Computed values

C18H10Cl2Sb2O4 (space group P21/c)
functional: optB86b-vdW
density of states within about 0.4 eV of the Fermi energy: 0.059 states/eV per atom

NiTl2F6 (space group P-3m1), on the lattice of PdTl2F6
functional: DFT (r2SCAN)
elastic stiffness coefficient c33: 29.98 GPa
elastic stiffness coefficient c44: 4.71 GPa
Poisson's ratio (Hill): 0.352
polycrystalline longitudinal elastic wave velocity v_l: 1.991 km/s
isotropic aggregate V_S: 0.952 km/s
Debye temperature (elastic): 127.2 K

In2Si (space group Fm-3m)
functional: DFT (PBEsol)
lowest optical phonon frequency at Γ (imaginary shown as negative): 106.5 cm⁻¹

CuN3 (space group I41/amd), under 8 GPa pressure
functional: rev-vdW-DF2
theoretical energy gap: 0.80 eV
experiment: CuN3 (I41/a) at ambient pressure: band gap 4.17 eV